Computed values

Formula  Space group  Case  Theory  Remark  Result
thermal ALD of HfSi on Si-terminated HfSi(210) (axes b < c < a) from HfCpCl3, then Si3H8  -  doses: 10 Pa for 2 s then 100 Pa for 10 s, with 5 s purges  a mean-field microkinetic model on r²SCAN+rVV10//rev-vdW-DF2 (worse than guessing on published processes)  this model missed its lab check; the model has no sink for the precursor's carbon, so any that stays limits growth; no growth of HfSi, with solid SiC favoured; that may be false, as this functional puts deposition too far uphill  net Hf atom uptake per ALD cycle at 100 °C 0.00 atoms/nm²; net Si atom uptake per ALD cycle at 100 °C 0.00 atoms/nm²; net Hf atom uptake per ALD cycle at 200 °C 0.00 atoms/nm²; net Si atom uptake per ALD cycle at 200 °C 0.00 atoms/nm²; net Hf atom uptake per ALD cycle at 300 °C 0.00 atoms/nm²; net Si atom uptake per ALD cycle at 300 °C 0.00 atoms/nm²
CuAu-I ordered InGaAs2  P-4m2  Si on In's site next to a vacancy of Ga, In and Ga in alternate (001) planes (the real alloy is mostly random), charge -2, C1 symmetry, local vibrational mode: the 3rd highest of 3  r²SCAN  -  ²⁸Si→³⁰Si isotope shift of the harmonic frequency for the defect's Si atom -9.2 cm^-1
C  Fd-3m  Rh on C's site, charge 0, spin 1/2, about C3v symmetry, nucleus: C with 4 C at 1.52 to 1.55 Å, 2.26 Å from the atom with the most spin, mean of 3 alike  HSE  -  smallest-magnitude principal value of the ¹³C hyperfine tensor 35.1 MHz; ¹³C hyperfine tensor eigenvalue with the second-largest absolute value 35.2 MHz; largest-magnitude principal value of the ¹³C hyperfine tensor 44.4 MHz; part of the ¹³C hyperfine constant a_iso due to core-electron spin polarization -2.35 MHz
the gas-phase abstraction NbCl5 + GeH3 → NbCl4 + GeH3Cl  -  -  PBE0-D3(BJ)//ωB97X-D3(BJ)  the same calculation in ωB97M-V missed its lab check on transition metals' reaction enthalpies  ΔH_rxn at 298 K -123.8 kJ mol⁻¹
ordered Hf0.5Zr0.5O2  Pc, No. 7  F substituting for O complexed with Sr substituting for Hf, polar orthorhombic phase, Hf and Zr in alternate (001) planes, charge -1, on the O site with 2 Hf at 2.04 to 2.13 Å and 1 Zr at 2.17 Å  r²SCAN  -  Bader charge of one O atom 2.4 Å from the defect center -1.31 e; Bader charge of one O atom 2.6 Å from the defect center -1.33 e; Bader charge of one O atom 2.7 Å from the defect center -1.34 e; Bader charge of one O atom 2.8 Å from the defect center -1.30 e; Bader charge of one Hf atom 2.9 Å from the defect center 2.66 e; Bader charge of one Zr atom 2.9 Å from the defect center 2.67 e
wurtzite GaN  P63mc  interstitial Rh, charge 0, spin 1/2, about C1 symmetry, nucleus: Ga with 4 N at 1.85 to 1.95 Å, 3.52 Å from the atom with the most spin  r²SCAN on HSE06 geometries  the isotropic part lacks core polarization; in a test radical the isotropic part was over 25% off the all-electron value  isotropic hf interaction constant a of ⁶⁹Ga 52.1 MHz; b(⁶⁹Ga) (axial hf term, A∥ = a + 2b) 6.52 MHz
gas-phase dissociative electron attachment e⁻ + MnEt(CO)4 → MnEt(CO)3⁻ + CO  -  -  PBE0-D3(BJ)//ωB97X-D3(BJ)  not checked against measurements; the double hybrid and the other functionals disagree  thermochemical threshold E_th(0 K) -0.08 eV
O_i point defect near the interface of a-HfO2 on a-Al2O3  -  5.1 Å into the amorphous Al2O3 from interface 2, bonded to 2 O at charge +2, bonded to 3 Al at charge -2  HISS  one site in one model; the defect moves or rebonds away from this site; its depth differs with its charge; the same calculation in HSE06 missed its lab check  U_eff (q = +1) -0.38 eV; U_eff (q = 0) 1.56 eV
(V_O + H) near the interface of amorphous SiO2 with overlying monoclinic HfO2(001)  -  0.2 Å into the monoclinic HfO2 from interface 1  HSE  one site in one model; the defect moves or rebonds away from this site; includes a wider rearrangement of the stack; its depth differs with its charge; this method missed its lab check  E_t − E_V (+1/-1, m-HfO2) 4.54 eV
amorphous indium gallium oxide with an atomic In:Ga ratio of 2:1  -  O atom (bonded to 3 In and 1 Ga; 3.79 Å from the defect) (the lower in coupling of 2 such) at interstitial H (charge +1; as a hydroxyl; nearest metals In at 2.5 Å, In at 2.6 Å, In at 2.8 Å, Ga at 2.8 Å and In at 3.1 Å)  LAK on r²SCAN geometries  such values missed their lab check; a learned potential made the glass; the sign means little, as η is near 1  ¹⁷O NMR quadrupolar coupling parameter C_Q -1.74 MHz
bare (001) surface of monoclinic HfO2  -  etch step *HfBr2 + HBr(g) → *HfBr2-Br + H (on 1 O), where Br is shared with Hf (HBr splitting its H-Br bond; once the site has reacted with 2 HBr), 1.06 nm² cell  ωB97M-V//r²SCAN+rVV10  not checked against measurements; the surface is metastable, as it has a lower form  adsorption energy of the reactant in the initial state, negative when bound -0.30 eV
(2×1)-reconstructed Si0.25Ge0.75(001) surface terminated with hydrogen except at the reaction site  -  band of the wag of H bonded to B and Si (mixed with the motion of the slab's own bonds; twist of BH2 bonded to two Si; one mode per cell) at the reacting site after the step B2H6(g) → BH3* + BH3(g) (at the two atoms of one dimer (bare Si and bare Si)), 2.5 nm² cell  r²SCAN+rVV10  the product may have lower forms  band composition (share of the assigned motion) 40 %
bare Mo(110)  -  one impact of a neutral 50 eV Ar atom, incident along the normal, on a line that passes 0.87 Å from Mo at the top and 0.84 Å from Mo 2.1 Å below the top, slab at 0 K, at the moment of the greatest force on the projectile  r²SCAN  not checked against measurements; one trajectory, not a mean  potential energy referenced to the undisturbed surface and a distant projectile 25.20 eV
amorphous 3:1:1 indium-gallium-zinc oxide  -  In atom (bonded to 5 O; to 6 O without the defect; 2.73 Å from the defect) at an O vacancy holding one H (charge +1; as H on metal; the missing O was bonded to 2 In and 2 Zn; nearest metals Zn at 1.7 Å, Zn at 1.8 Å, In at 2.5 Å, In at 2.7 Å and Zn at 3.6 Å)  r²SCAN  not checked against measurements; a learned potential made the glass; without the cell's charged background, about 0.2 eV higher per unit of positive charge; with the core hole its sign may differ  initial-state In 1s core-level binding energy shift relative to the In average in the defect-free film 0.34 eV; ΔE_B(In 1s, initial state) with respect to the same site in the defect-free cell 0.26 eV
O vacancy with one H inside, in amorphous InScO (cation ratio In:Sc = 5:1)  -  mean over sites  DD-PBE0  a learned potential made the glass; not checked against measurements; some of its traps are shallow in r2SCAN, and may ionise in a larger cell; leaves out sites that trap nothing; at some sites another trap is over 1 eV lower  E_CBM - E(+/-) -0.53 eV; +1/-1 defect level depth below the conduction band edge (positive = below E_C), after any hop to a lower-energy site in each charge state -0.66 eV
amorphous In-Zn oxide (In:Zn = 2:1)  -  In atom (bonded to 6 O at 2.04 to 2.48 Å), defect-free, quenched sample 8  r²SCAN  such values missed their lab check, which had only other elements; a learned potential made the glass  ¹¹⁵In quadrupolar coupling constant C_Q 143 MHz; η_Q 0.65
amorphous In-Ga-Zn oxide (In:Ga:Zn = 3:2:1)  -  O atom (bonded to 2 In and 2 Ga; 2.51 Å from the defect) at an O vacancy holding one H (charge -1; as H on metal; the missing O was bonded to 2 In and 1 Ga; nearest metals Ga at 1.9 Å, In at 2.3 Å, In at 2.3 Å, In at 3.3 Å and In at 3.5 Å)  r²SCAN  such values missed their lab check; a learned potential made the glass; it may ionize in a larger cell; metals trap two of the electrons, and in HSE06 such forms are almost never as stable as charge +1  ¹⁷O NMR quadrupolar coupling parameter C_Q -1.78 MHz; η_Q 0.26
oxygen vacancy (V_O) in the vicinity of the β-Ga2O3(-201)/amorphous SiO2 interface  -  6.1 Å into the β-Ga2O3 from interface 1, at a site bonded to 4 Ga  HSE  one site in one model; not converged with the cell's size; this method missed its lab check; includes rebonding  offset ΔQ of the potential energy minima in the configuration coordinate diagram, +2/0 12.3 amu^½ Å
the gas-phase ion-pair formation e⁻ + Co(CO)2(NO)(SMe2) → Co(CO)2(SMe2)⁺ + NO⁻ + e⁻  -  -  PBE0-D3(BJ)//ωB97X-D3(BJ)  not checked against measurements  thermochemical threshold E_th(0 K) 7.80 eV
gaseous Ru(OH)4  -  name: tetrahydroxoruthenium  G0W0@ωB97X-D3(BJ)//ωB97X-D3(BJ)  not checked against measurements  ionisation energy of occupied level 1, counted from the highest, degenerate levels grouped 9.3 eV; ionisation energy of occupied level 2, counted from the highest, degenerate levels grouped 9.7 eV; ionisation energy of occupied level 3, counted from the highest, degenerate levels grouped 11.4 eV; ionisation energy of occupied level 4, counted from the highest, degenerate levels grouped 11.9 eV; ionisation energy of occupied level 5, counted from the highest, degenerate levels grouped 12.7 eV; ionisation energy of occupied level 6, counted from the highest, degenerate levels grouped 13.5 eV
an extra B atom in amorphous Ta36Si14N50  -  in one cell, at the most stable site, with nearby atoms N 1.44, N 1.52, N 1.53, Si 2.19, Ta 2.58, Ta 2.71, Ta 2.95 Å away, without zero-point energy  PBEsol on rescaled r²SCAN geometries  not checked against measurements; a learned potential made the glass  E_sol per atom at the most stable site, α-rhombohedral B reference -0.90 eV
In2O3 in the amorphous phase  -  In atom (bonded to 6 O at 2.14 to 2.38 Å), defect-free, quenched sample 7  HSE06 on r²SCAN geometries  such values missed their lab check, which had only other elements; a learned potential made the glass  ¹¹⁵In quadrupolar coupling constant C_Q 144 MHz
amorphous In3GaZn2O8 capped with amorphous Al2O3  -  O atom (bonded to 3 Al at 1.79 to 1.85 Å; 2.6 Å from the defect's centre; 3.0 Å into the amorphous Al2O3 from the interface) at an O vacancy (charge +2; 2.1 Å into the amorphous Al2O3 from the interface) in a stack  HSE06 ΔSCF  atoms' shifts narrowly missed their lab check; one small model of the interface; includes a wider rearrangement of the stack; atoms move off their sites  O 1s XPS peak shift toward higher binding energy from the average position inside the amorphous Al2O3 before the defect is introduced 0.77 eV
amorphous In-Ga-Zn oxide (In:Ga:Zn = 1:3:6)  -  O atom (bonded to 1 In, 1 Ga and 1 Zn; 3.06 Å from the defect) at an O vacancy holding one H (charge +1; as H on metal; the missing O was bonded to 1 Ga and 3 Zn; nearest metals Zn at 1.7 Å, Zn at 2.1 Å, Ga at 2.7 Å, Zn at 2.7 Å and Ga at 3.5 Å)  r²SCAN  such values missed their lab check; a learned potential made the glass  ¹⁷O NMR quadrupolar coupling parameter C_Q 4.48 MHz; η_Q 0.62
atomic iodine adsorbed on ZrAl3(110) (D0_23 structure, Al termination)  -  1.47 nm² cell  rev-vdW-DF2  not checked against measurements  average formation energy per adsorbate at a coverage of 0.7 nm⁻², relative to gas-phase I2 -1.99 eV; average formation energy per adsorbate at a coverage of 2.0 nm⁻², relative to gas-phase I2 -1.99 eV; average formation energy per adsorbate at a coverage of 2.7 nm⁻², relative to gas-phase I2 -1.90 eV; average formation energy per adsorbate at a coverage of 4.1 nm⁻², relative to gas-phase I2 -1.81 eV; average formation energy per adsorbate at a coverage of 4.8 nm⁻², relative to gas-phase I2 -1.75 eV; average formation energy per adsorbate at a coverage of 5.4 nm⁻², relative to gas-phase I2 -1.68 eV
amorphous 1:2:1 indium-gallium-zinc oxide  -  Ga atom (bonded to 4 O; 3.62 Å from the defect) at an O vacancy holding one H (charge -1; as H on metal; the missing O was bonded to 1 In, 1 Ga and 1 Zn; nearest metals Zn at 1.7 Å, Ga at 1.9 Å, In at 2.6 Å, Ga at 3.0 Å and Ga at 3.4 Å)  r²SCAN  such values missed their lab check; a learned potential made the glass; it may ionize in a larger cell; metals trap two of the electrons, and in HSE06 such forms are almost never as stable as charge +1; the sign means little, as η is near 1  nuclear quadrupole coupling constant C_Q of ⁷¹Ga -11.4 MHz; η_Q 1
short-circuited TiN(111)/Pca2_1-ZrO2(001)/TiN(111) heterostructure with each electrode terminated by its Ti plane  -  8 cation planes thick, rock-salt TiN strained to fit the film, abrupt single-domain model, polarization counted from cubic fluorite, with 1/2 F added for each outermost cation at its top interface, polarized away from the top interface  PBEsol on r²SCAN+rVV10 geometries  not checked against measurements; includes any change in the interface's reconstruction  energy change from the stoichiometric interface (relative to F2 at 0 K, uncorrected) -4.39 eV per F added
bare Rh(111)  -  band of the Al-Cl stretch of Cl bonded to Al (one mode per cell) at the reacting site after the step AlCl3 → AlCl2* + Cl*, 1.0 nm² cell  r²SCAN+rVV10  not checked against measurements; the product may have lower forms  IR intensity per cell from the dynamic dipole normal to the surface 50 km/mol
As on Ga's site near the interface of pseudomorphic In0.5Ga0.5As on InP(001)  -  8.1 Å into the In0.5Ga0.5As from interface 1, at a site bonded to 4 As  TASK  one site in one model; shallow levels aren't counted  thermodynamically stable charge state for E_F at the In0.5Ga0.5As valence band maximum 2 e; q (E_F at In0.5Ga0.5As CBM) 0.00 e
silicon  -  Sn at a substitutional site complexed with a Cl interstitial, net spin 0 μB at charge +1 and 1 μB at charge 0  HISS  the pair isn't bound at some charges; such values missed their lab check  Franck-Condon photoionization energy for electron release from charge 0 0.30 eV; classical (Franck-Condon) emission energy for radiative hole capture at charge 0 1.12 eV
adsorbed MoBr4 + adsorbed H → adsorbed MoBr3 + adsorbed HBr on Si-terminated Mo5Si3(110)  -  -  harmonic transition-state theory on rev-vdW-DF2  this method missed its lab check on barriers; the path's real top is probably higher; only an estimate, as no saddle converged  log10 of the forward rate constant in site⁻¹ s⁻¹ at 200 °C and unit coverages -13.3; log10 of the forward rate constant in site⁻¹ s⁻¹ at 300 °C and unit coverages -8.3; log10 of the forward rate constant in site⁻¹ s⁻¹ at 400 °C and unit coverages -4.8; log10(k_rev/s⁻¹) at 300 °C, per site at unit coverages -11.0
TaCl5(ads) on surface-fluorinated monoclinic-phase ZrO2(-111) with 18.0 F per 100 Å²  -  coverage 0.75 per nm², intact  rev-vdW-DF2//r²SCAN+rVV10  not checked against measurements; the surface is metastable, as it has a lower form; a bond of the surface opens  energy of adsorption, negative when adsorption is favorable -0.68 eV